Formula  Symmetry  Case  Theory  Remark  Result
IrSn2  Fm-3m, no. 225  scandium substitutional on iridium, 1 out of 8  DFT-LDA  -  average DOS within approximately ±0.4 eV of the Fermi level 0.492 states/eV per atom
ordered YTe0.5S0.5  R3m, no. 160  phosphorus substitutional on tellurium, 1 out of 13  HSE06 hybrid DFT  doubtful: the average over energy may be far from the value at the Fermi level itself, and can even change the other way  average DOS within approximately ±0.4 eV of the Fermi level 0.166 states/eV per atom
YNi4Ge  Cmmm, no. 65  -  SG4  -  average DOS within approximately ±0.4 eV of the Fermi level 0.678 states/eV per atom
In2AlN2As  P3m1, no. 156  selenium substitutional on arsenic, 1 out of 4  r2SCAN meta-GGA  -  average DOS within approximately ±0.4 eV of the Fermi level 0.064 states/eV per atom
Li2CdGe  Fm-3m, no. 225  neutral cadmium on the lithium site, supercell of 32 atoms  r2SCAN meta-GGA  -  average DOS within approximately ±0.4 eV of the Fermi level 0.237 states/eV per atom
Ca2Ag7Al3  P2/m, no. 10  neutral silver on the aluminum site (next to 7 Ag and 1 Al), supercell of 24 atoms  MS-B86bl  -  average DOS within approximately ±0.4 eV of the Fermi level 0.395 states/eV per atom
CoGa2  P2_1/m, no. 11  cadmium substitutional on gallium (11-fold site), 1 out of 24  OFR2  -  average DOS within approximately ±0.4 eV of the Fermi level 0.440 states/eV per atom
AgGaSn2  P4/mmm, no. 123  germanium substitutional on tin, dopant: Ge, 5%  HSE06 hybrid DFT  doubtful  average DOS within approximately ±0.4 eV of the Fermi level 0.317 states/eV per atom
PdAuAgCu  P4mm, no. 99  -  r2SCAN meta-GGA  -  average DOS within approximately ±0.4 eV of the Fermi level 0.305 states/eV per atom
Ag2AuSn  P4/mmm, no. 123  neutral gold monovacancy, supercell of 32 atoms  DFT (PBEsol)  -  average DOS within approximately ±0.4 eV of the Fermi level 0.320 states/eV per atom
NbTi5O12  C2/m, no. 12  neutral hydrogen interstitial, supercell of 36 atoms  optPBE-vdW  -  average DOS within approximately ±0.4 eV of the Fermi level 0.508 states/eV per atom
Pd3Ni2  C2/c, no. 15  -  HSE06 hybrid DFT  doubtful: the cells may be in different spin or electronic states, so their differences needn't come from the stated change  average DOS within approximately ±0.4 eV of the Fermi level 0.387 states/eV per atom; electron spin polarization in an energy window around EF -45.49 %; highest spin moment of any atom 1.448 μ_B
Ag2Cu3Al2  P3m1  -  rSCAN  doubtful: the k-mesh, or the interpolation on it, may be too coarse  average DOS within approximately ±0.4 eV of the Fermi level 0.225 states/eV per atom
HfWTi2O8  C2, no. 5  -  HSE06 hybrid DFT  doubtful: the cells may be in different spin or electronic states, so their differences needn't come from the stated change  average DOS within approximately ±0.4 eV of the Fermi level 0.109 states/eV per atom; electron spin polarization in an energy window around EF 99.26 %; highest spin moment of any atom 0.580 μ_B
Au3InSnBi  R3  neutral Au vacancy, 24-atom cell  HSE06 hybrid DFT  -  average DOS within approximately ±0.4 eV of the Fermi level 0.361 states/eV per atom
beta1-trinickel silicide  -  chromium substitutional on nickel, 1 out of 24  HSE06 hybrid DFT  -  average DOS within approximately ±0.4 eV of the Fermi level 0.250 states/eV per atom; electron spin polarization in an energy window around EF 27.69 %; total spin moment ms of the cell 12.22 μ_B; highest spin moment of any atom 2.970 μ_B